baddeleyite titanium dioxide (under 10 GPa) was studied in DFT (LDA), where its calculated smallest direct gap equals 2.187 eV. When TiO2 (anatase, I41/amd) at ambient pressure is measured, the smallest direct gap is 3.5 eV.